Computed values

yttrium rhodium tin germanide Y3RhSn3Ge2 [No. 189]
functional: DFT (r2SCAN)
interband part of Im ε(ω) at a photon energy of 3 eV: 16
interband part of Im ε(ω) at a photon energy of 5 eV: 7.9

B2 ZrPd [Pm-3m]
functional: DFT (r2SCAN)
interband part of Im ε(ω) at a photon energy of 3 eV: 4.8
interband part of Im ε(ω) at a photon energy of 5 eV: 12

Pt6Ga8Al [R-3]
functional: DFT (r2SCAN)
interband part of Im ε(ω) at a photon energy of 0.5 eV: 32
interband part of Im ε(ω) at a photon energy of 0.75 eV: 23
interband part of Im ε(ω) at a photon energy of 1 eV: 13
interband part of Im ε(ω) at a photon energy of 1.25 eV: 11
interband part of Im ε(ω) at a photon energy of 1.5 eV: 12
interband part of Im ε(ω) at a photon energy of 2 eV: 16

YAu4GaAl2 [R-3m]
functional: DFT (r2SCAN)
interband part of Im ε(ω) at a photon energy of 0.5 eV: 45
interband part of Im ε(ω) at a photon energy of 0.75 eV: 48
interband part of Im ε(ω) at a photon energy of 1 eV: 41
interband part of Im ε(ω) at a photon energy of 1.25 eV: 36
interband part of Im ε(ω) at a photon energy of 1.5 eV: 26
interband part of Im ε(ω) at a photon energy of 2 eV: 25

HfRhCu intermetallic [No. 63]
functional: DFT (r2SCAN)
interband part of Im ε(ω) at a photon energy of 0.5 eV: 103
interband part of Im ε(ω) at a photon energy of 0.75 eV: 53
interband part of Im ε(ω) at a photon energy of 1 eV: 29
interband part of Im ε(ω) at a photon energy of 1.25 eV: 19
interband part of Im ε(ω) at a photon energy of 1.5 eV: 22
interband part of Im ε(ω) at a photon energy of 2 eV: 20

Sr4ScTi3O12 [Im-3m]
functional: DFT (r2SCAN)
interband part of Im ε(ω) at a photon energy of 3 eV: 0.09
interband part of Im ε(ω) at a photon energy of 5 eV: 4.8

BaPtZn2 intermetallic [No. 160]
functional: DFT (r2SCAN)
interband part of Im ε(ω) at a photon energy of 0.5 eV: 57
interband part of Im ε(ω) at a photon energy of 0.75 eV: 41
interband part of Im ε(ω) at a photon energy of 1 eV: 24
interband part of Im ε(ω) at a photon energy of 1.25 eV: 20
interband part of Im ε(ω) at a photon energy of 1.5 eV: 16
interband part of Im ε(ω) at a photon energy of 2 eV: 11

scandium(II) oxide [No. 59]
functional: DFT (r2SCAN)
interband part of Im ε(ω) at a photon energy of 0.5 eV: 1.9
interband part of Im ε(ω) at a photon energy of 0.75 eV: 5.5
interband part of Im ε(ω) at a photon energy of 1 eV: 8.8
interband part of Im ε(ω) at a photon energy of 1.25 eV: 11
interband part of Im ε(ω) at a photon energy of 1.5 eV: 11
interband part of Im ε(ω) at a photon energy of 2 eV: 4.6

tantalum palladium boride TaPdB [No. 63]
functional: DFT (r2SCAN)
interband part of Im ε(ω) at a photon energy of 0.5 eV: 31
interband part of Im ε(ω) at a photon energy of 0.75 eV: 28
interband part of Im ε(ω) at a photon energy of 1 eV: 27
interband part of Im ε(ω) at a photon energy of 1.25 eV: 23
interband part of Im ε(ω) at a photon energy of 1.5 eV: 24
interband part of Im ε(ω) at a photon energy of 2 eV: 21

samarium palladium arsenide SmPdAs [No. 186]
functional: DFT (r2SCAN)
interband part of Im ε(ω) at a photon energy of 3 eV: 10
interband part of Im ε(ω) at a photon energy of 5 eV: 8.6

sodium cerium fluoride Na3CeF8 [No. 221]
functional: DFT (r2SCAN)
interband part of Im ε(ω) at a photon energy of 3 eV: 0.00
interband part of Im ε(ω) at a photon energy of 5 eV: 0.94

Pd3PtCu2 [Cmmm]
functional: DFT (r2SCAN)
interband part of Im ε(ω) at a photon energy of 3 eV: 10
interband part of Im ε(ω) at a photon energy of 5 eV: 4.9

TaRu2Zn intermetallic [No. 123]
functional: DFT (r2SCAN)
interband part of Im ε(ω) at a photon energy of 3 eV: 28
interband part of Im ε(ω) at a photon energy of 5 eV: 11

lanthanum yttrium indium carbide LaY2InC [No. 123]
functional: DFT (r2SCAN)
interband part of Im ε(ω) at a photon energy of 3 eV: 9.7
interband part of Im ε(ω) at a photon energy of 5 eV: 7.4

Pd5Zn intermetallic [No. 12]
functional: DFT (r2SCAN)
interband part of Im ε(ω) at a photon energy of 0.5 eV: 104
interband part of Im ε(ω) at a photon energy of 0.75 eV: 63
interband part of Im ε(ω) at a photon energy of 1 eV: 43
interband part of Im ε(ω) at a photon energy of 1.25 eV: 32
interband part of Im ε(ω) at a photon energy of 1.5 eV: 26
interband part of Im ε(ω) at a photon energy of 2 eV: 17

HfRh5Zn4 intermetallic [No. 123]
functional: DFT (r2SCAN)
interband part of Im ε(ω) at a photon energy of 3 eV: 13
interband part of Im ε(ω) at a photon energy of 5 eV: 8.2

TbRhIn5 intermetallic [No. 123]
functional: DFT (r2SCAN)
interband part of Im ε(ω) at a photon energy of 3 eV: 13
interband part of Im ε(ω) at a photon energy of 5 eV: 6.8

Hf3NbAl8 intermetallic [No. 160]
functional: DFT (r2SCAN)
interband part of Im ε(ω) at a photon energy of 0.5 eV: 66
interband part of Im ε(ω) at a photon energy of 0.75 eV: 41
interband part of Im ε(ω) at a photon energy of 1 eV: 35
interband part of Im ε(ω) at a photon energy of 1.25 eV: 29
interband part of Im ε(ω) at a photon energy of 1.5 eV: 26
interband part of Im ε(ω) at a photon energy of 2 eV: 30

Ca2LaZn intermetallic [No. 139]
functional: DFT (r2SCAN)
interband part of Im ε(ω) at a photon energy of 0.5 eV: 75
interband part of Im ε(ω) at a photon energy of 0.75 eV: 54
interband part of Im ε(ω) at a photon energy of 1 eV: 33
interband part of Im ε(ω) at a photon energy of 1.25 eV: 20
interband part of Im ε(ω) at a photon energy of 1.5 eV: 20
interband part of Im ε(ω) at a photon energy of 2 eV: 11

Y2CoGa8 intermetallic [No. 123]
functional: DFT (r2SCAN)
interband part of Im ε(ω) at a photon energy of 0.5 eV: 42
interband part of Im ε(ω) at a photon energy of 0.75 eV: 34
interband part of Im ε(ω) at a photon energy of 1 eV: 44
interband part of Im ε(ω) at a photon energy of 1.25 eV: 39
interband part of Im ε(ω) at a photon energy of 1.5 eV: 35
interband part of Im ε(ω) at a photon energy of 2 eV: 31

La3Zn3Al intermetallic [No. 12]
functional: DFT (r2SCAN)
interband part of Im ε(ω) at a photon energy of 0.5 eV: 78
interband part of Im ε(ω) at a photon energy of 0.75 eV: 61
interband part of Im ε(ω) at a photon energy of 1 eV: 41
interband part of Im ε(ω) at a photon energy of 1.25 eV: 35
interband part of Im ε(ω) at a photon energy of 1.5 eV: 29
interband part of Im ε(ω) at a photon energy of 2 eV: 22

MnCoGa2 intermetallic [No. 123]
functional: DFT (r2SCAN)
interband part of Im ε(ω) at a photon energy of 0.5 eV: 15
interband part of Im ε(ω) at a photon energy of 0.75 eV: 20
interband part of Im ε(ω) at a photon energy of 1 eV: 33
interband part of Im ε(ω) at a photon energy of 1.25 eV: 36
interband part of Im ε(ω) at a photon energy of 1.5 eV: 35
interband part of Im ε(ω) at a photon energy of 2 eV: 24

Ca5LaTl6 intermetallic [No. 65]
functional: DFT (r2SCAN)
interband part of Im ε(ω) at a photon energy of 0.5 eV: 72
interband part of Im ε(ω) at a photon energy of 0.75 eV: 35
interband part of Im ε(ω) at a photon energy of 1 eV: 26
interband part of Im ε(ω) at a photon energy of 1.25 eV: 23
interband part of Im ε(ω) at a photon energy of 1.5 eV: 18
interband part of Im ε(ω) at a photon energy of 2 eV: 11

lanthanum copper zinc germanide LaCuZnGe2 [No. 119]
functional: DFT (r2SCAN)
interband part of Im ε(ω) at a photon energy of 3 eV: 16
interband part of Im ε(ω) at a photon energy of 5 eV: 9.6

Ru4InSn6 [I-42m]
functional: DFT (r2SCAN)
interband part of Im ε(ω) at a photon energy of 0.5 eV: 26
interband part of Im ε(ω) at a photon energy of 0.75 eV: 19
interband part of Im ε(ω) at a photon energy of 1 eV: 20
interband part of Im ε(ω) at a photon energy of 1.25 eV: 24
interband part of Im ε(ω) at a photon energy of 1.5 eV: 18
interband part of Im ε(ω) at a photon energy of 2 eV: 16

titanium iridium carbide Ti6IrC4 [No. 63]
functional: DFT (r2SCAN)
interband part of Im ε(ω) at a photon energy of 3 eV: 16
interband part of Im ε(ω) at a photon energy of 5 eV: 11

calcium nickel silicide Ca7Ni4Si13 [No. 83]
functional: DFT (r2SCAN)
interband part of Im ε(ω) at a photon energy of 3 eV: 14
interband part of Im ε(ω) at a photon energy of 5 eV: 8.5

Cu2Ag2Au5 [C2/m]
functional: DFT (r2SCAN)
interband part of Im ε(ω) at a photon energy of 3 eV: 6.6
interband part of Im ε(ω) at a photon energy of 5 eV: 4.4

Pd3AuBi8 intermetallic [No. 148]
functional: r2SCAN+rVV10
interband part of Im ε(ω) at a photon energy of 3 eV: 13
interband part of Im ε(ω) at a photon energy of 5 eV: 4.8

TiBi intermetallic [No. 194]
functional: DFT (r2SCAN)
interband part of Im ε(ω) at a photon energy of 0.5 eV: 37
interband part of Im ε(ω) at a photon energy of 0.75 eV: 32
interband part of Im ε(ω) at a photon energy of 1 eV: 25
interband part of Im ε(ω) at a photon energy of 1.25 eV: 21
interband part of Im ε(ω) at a photon energy of 1.5 eV: 16
interband part of Im ε(ω) at a photon energy of 2 eV: 18

barium nickel rhodium arsenide BaNiRhAs2 [No. 119]
functional: DFT (r2SCAN)
interband part of Im ε(ω) at a photon energy of 3 eV: 8.1
interband part of Im ε(ω) at a photon energy of 5 eV: 6.7

ZnIn2Sn [P4/mmm]
functional: DFT (r2SCAN)
interband part of Im ε(ω) at a photon energy of 3 eV: 4.2
interband part of Im ε(ω) at a photon energy of 5 eV: 0.86